crystal	space group	theory	B_0 [GPa]
ordered AgGa0.5Al0.5SeS	C2	r2SCAN	61
calcite-type vanadium borate	-	r2SCAN+U	204
In4SnSe4	Pa-3	r2SCAN+rVV10	30
TbBS3	Pna21	r2SCAN	62
CdSnGeAsP	P1	r2SCAN	58
DyAuTl2	I4/mmm	r2SCAN	65
MgCuAs	P4/nmm	r2SCAN	87
CaPt4Si2	P42/mnm	r2SCAN	183
ordered CuIn0.5Ga0.5Se2	I-4	r2SCAN	65
Hf3Te2	I4/mmm	r2SCAN+rVV10	56
Sr2Cu15Zn2	R-3m	r2SCAN	101
SbAs2Se6	C2/c	r2SCAN+rVV10	29
Ba2Sr6MnTi7O24	Cmm2	r2SCAN+U	163
Mg2SCl2	P-3m1	r2SCAN	23
TbNi(SO4)(OH)3	Pnma	r2SCAN+U	83
LiCuO	I4/mmm	r2SCAN+U+rVV10	83
Dy2AlGe	Amm2	r2SCAN	79
MgZrN2	R-3m	r2SCAN	190
BaRuTeO6	P312	r2SCAN	98
LuCu3S3	R-3	r2SCAN	86
Dy2Mn12P7	P-6	r2SCAN	89
Ni4AlSi3	R3	PBEsol	196
Hf2TiC2	C2/m	r2SCAN	187
ZnSc2O4 spinel	-	r2SCAN	165
Mn3Fe4(PO4)6	P-1	r2SCAN+U	94
NaScS2	R-3m	r2SCAN	57
L12 AgAu3	-	r2SCAN	140
Ga5As3Se3	Cm	r2SCAN	52
YZr2N3	P-3m1	r2SCAN	230
Li8PbO6	R-3	r2SCAN	91
AcHf2N3	P-3m1	r2SCAN	190
Ca5P8	C2/m	r2SCAN	56